Computed values

Q: What does ωB97M-V/SMD//B3LYP-D4 give for the H2O2-induced oxidation in water of the Ge–S linkage in a GeH2(OH)–SGeH3 cluster representing GeS2 (3 extra explicit H2O, [etchant] = 1 M, multistep oxidation pathway) (remark: this method missed its lab check; leaves out a competing branch in which the oxidant splits; B3LYP-D4 and ωB97M-V disagree, so the saddle may be misplaced; probably too high, as this functional overestimates saddles with a long O-O bond)?
A: The activation free energy at 25 °C (largest rise from the reactants or any earlier minimum) is 165.1 kJ/mol, the log10(k_Eyring/s⁻¹) per bond at 25 °C with 1 mol/L etchant is -16.1 and the log10 k_Eyring (second order, per bond, k in L mol⁻¹ s⁻¹, dilute limit, 25 °C) is -16.1.

Q: What does LC-ωPBE-D3(BJ)/SMD//B3LYP-D4 give for OH⁻-induced Si–H bond rupture in SiH(SiH3)2-H (a molecular model of silicon) in aqueous media (2 additional explicit H₂O, etchant at 1 mol L⁻¹, alternative pathway (associative) rather than the lowest found) (remark: this method missed its lab check)?
A: The activation free energy at 25 °C (largest rise from the reactants or any earlier minimum) is 69.9 kJ/mol.

Task: estimate the ωB97M-V/C-PCM//B3LYP-D4 result for Ge-Ge bond cleavage in GeH2(GeH3)-GeH3 (a cluster model of germanium) by H2F3⁻ in aqueous solution (direct mechanism with no adduct intermediate, 3 additional explicit waters, etchant concentration 1 mol/L) (remark: this method missed its lab check; ωB97M-V's barriers for Ge and SiGe are far above those from measured etch rates).
Answer: activation free energy at 25 °C (largest rise from the reactants or any earlier minimum) 167.5 kJ/mol and log10(k_Eyring/s⁻¹) per bond at 25 °C with 1 mol/L etchant -16.6

Q: What does ωB97M-V/C-PCM//B3LYP-D4 give for the aqueous cleavage of the Si-O bond of Si(CH3)-O at a corner of the cage Si4O6, whose other corners bear H (a cluster model of a low-k organosilicate) by HF2⁻ (3 further explicit waters, etchant at 1 mol/L, associative path) (remark: this method missed its lab check)?
A: The activation free energy at 25 °C (largest rise from the reactants or any earlier minimum) is 50.8 kJ/mol and the log10(k_Eyring/s⁻¹) per bond at 25 °C with 1 mol/L etchant is 3.9.

Task: estimate the PBE0-D3(BJ)/SMD//B3LYP-D4 result for the breaking of the Y-O bond in a cluster model of Y2O3, Y(OH)F(H2O)-OY(OH)2(H2O), on reaction with H3PO4 in the aqueous phase (1 M etchant, 3 more waters treated explicitly, bond from the metal to the incoming group forms first) (remark: this method missed its lab check; the vibrations don't confirm a saddle; the metal has fewer neighbors than in many solids, so may react far more easily than its film; the metal may hold too few waters; ωB97M-V's barriers on metals are below measured ones; forms with a further bridge, which can be much lower, were left out).
Answer: activation free energy at 25 °C (largest rise from the reactants or any earlier minimum) 30.9 kJ/mol and log10(k_Eyring/s⁻¹) per bond at 25 °C with 1 mol/L etchant 7.4

Task: estimate the LC-ωPBE-D3(BJ)/SMD//B3LYP-D4 result for the aqueous cleavage of the In-O bond of In(OH)2(H2O)-OIn(OH)2(H2O) (a cluster model of In2O3) by HF with H3O⁺ (3 further explicit waters, etchant at 1 mol/L, its parts already together, a path on which the metal first binds the new group) (remark: this method missed its lab check; the metal has fewer neighbors than in many solids, so may react far more easily than its film; the metal may hold too few waters; ωB97M-V's barriers on metals are below measured ones; forms with a further bridge, which can be much lower, were left out).
Answer: activation free energy at 25 °C (largest rise from the reactants or any earlier minimum) 62.1 kJ/mol and base-10 logarithm of the per-bond Eyring rate in s⁻¹ at 25 °C and a pre-associated etchant concentration of 1 mol L⁻¹ 1.9

Q: What does ωB97M-V/C-PCM//B3LYP-D4 give for the aqueous cleavage of the Si-Si bond of SiH2-SiH2 in the ring SiH2(SiH2)3 (a cluster model of amorphous silicon) by water (+3 explicit H2O, pure H2O, direct, no adduct) (remark: this method missed its lab check)?
A: The activation free energy at 25 °C (largest rise from the reactants or any earlier minimum) is 99.8 kJ/mol and the decadic logarithm of the Eyring–Polanyi rate per bond in s⁻¹ at 25 °C in neat water is -4.7.

Q: What does LC-ωPBE-D3(BJ)/SMD//B3LYP-D4 give for HCl-mediated Si–N bond cleavage in the SiF3-N(SiH3)2 cluster model of SiN_x in water (3 extra explicit H2O, [preassociated etchant] = 1 M, associative mechanism) (remark: this method missed its lab check; ωB97M-V's Si-N barriers are far below those from measured etch rates)?
A: The activation free energy at 25 °C (largest rise from the reactants or any earlier minimum) is 48.9 kJ/mol and the base-10 logarithm of the per-bond Eyring rate in s⁻¹ at 25 °C and a pre-associated etchant concentration of 1 mol L⁻¹ is 4.2.

Q: What does LC-ωPBE-D3(BJ)/SMD//B3LYP-D4 give for the aqueous cleavage of the Si-O bond of SiF2-O in the ring SiF2O(SiH2O) (a cluster model of strained SiO2) by F⁻ (plus 3 explicit H2O, etchant conc. 1 M, proceeding associatively) (remark: this method missed its lab check; rough, as its top isn't a saddle)?
A: The activation free energy at 25 °C (largest rise from the reactants or any earlier minimum) is 41.3 kJ/mol and the log10(k_Eyring/s⁻¹) per bond at 25 °C with 1 mol/L etchant is 5.6.

Q: What does PBE0-D3(BJ)/SMD//B3LYP-D4 give for the breaking of the Al-Sb bond in a cluster model of AlSb, Al(OH)2(H2O)-SbH2, on reaction with HCl in the aqueous phase (with 3 extra waters treated explicitly, 1 mol L⁻¹ preassembled etchant, metal first coordinates the incoming group) (remark: this method missed its lab check; the metal has fewer neighbors than in many solids, so may react far more easily than its film; the metal may hold too few waters; ωB97M-V's barriers on metals are below measured ones)?
A: The activation free energy at 25 °C (largest rise from the reactants or any earlier minimum) is 38.9 kJ/mol and the base-10 logarithm of the per-bond Eyring rate in s⁻¹ at 25 °C and a pre-associated etchant concentration of 1 mol L⁻¹ is 6.0.

Q: What does LC-ωPBE-D3(BJ)/SMD//B3LYP-D4 give for the aqueous cleavage of the Si-N bond of Si(CH3)3-NHSiH3 (a cluster model of SiCN) by acid hydrolysis with H3O⁺ (3 further explicit waters, etchant at 1 mol/L, associative path) (remark: this method missed its lab check; ωB97M-V's Si-N barriers are far below those from measured etch rates)?
A: The activation free energy at 25 °C (largest rise from the reactants or any earlier minimum) is 36.9 kJ/mol and the log10(k_Eyring/s⁻¹) per bond at 25 °C with 1 mol/L etchant is 6.3.

Task: estimate the LC-ωPBE-D3(BJ)/SMD//B3LYP-D4 result for the aqueous Si(NH2)3-N(CH3)SiH3 + HF + H3O⁺ reaction (Si–N cleavage, SiCN cluster model) (associative mechanism, not the lowest pathway located, 3 additional explicit waters, preformed etchant complex at 1 mol/L) (remark: this method missed its lab check; ωB97M-V's Si-N barriers are far below those from measured etch rates).
Answer: activation free energy at 25 °C (largest rise from the reactants or any earlier minimum) 45.5 kJ/mol

Q: What does ωB97M-V/SMD//B3LYP-D4 give for the Ge-Sn bond-breaking step in wet etching of GeSn (modeled by the GeH3-SnH3 cluster) by liquid water (+3 explicit H2O, pure H2O, direct, no adduct) (remark: this method missed its lab check)?
A: The activation free energy at 25 °C (largest rise from the reactants or any earlier minimum) is 140.6 kJ/mol and the decadic logarithm of the Eyring–Polanyi rate per bond in s⁻¹ at 25 °C in neat water is -11.8.

Task: estimate the r2SCAN-D4/SMD//B3LYP-D4 result for the Si-Br cleavage reaction between the HF2⁻ anion and halogen-etched silicon in aqueous media (cluster model: SiH(SiH3)2-Br) (plus 3 explicit H2O, etchant conc. 1 M, proceeding associatively) (remark: this method missed its lab check).
Answer: activation free energy at 25 °C (largest rise from the reactants or any earlier minimum) 64.5 kJ/mol and log10(k_Eyring/s⁻¹) per bond at 25 °C with 1 mol/L etchant 1.5

Q: What does PBE0-D3(BJ)/SMD//B3LYP-D4 give for B-N bond breaking by F⁻(aq) in SiBN modeled as a B(OH)2-NHSiH3 cluster (3 additional explicit H₂O, etchant at 1 mol L⁻¹, alternative pathway (associative) rather than the lowest found) (remark: this method missed its lab check)?
A: The activation free energy at 25 °C (largest rise from the reactants or any earlier minimum) is 77.3 kJ/mol.

Q: What does LC-ωPBE-D3(BJ)/SMD//B3LYP-D4 give for the aqueous cleavage of the Si-H bond of Si(OSiH3)3-H (a cluster model of silicon's native oxide) by two HF (3 extra explicit H2O, [preassociated etchant] = 1 M, associative mechanism) (remark: this method missed its lab check)?
A: The activation free energy at 25 °C (largest rise from the reactants or any earlier minimum) is 94.8 kJ/mol and the base-10 logarithm of the per-bond Eyring rate in s⁻¹ at 25 °C and a pre-associated etchant concentration of 1 mol L⁻¹ is -3.8.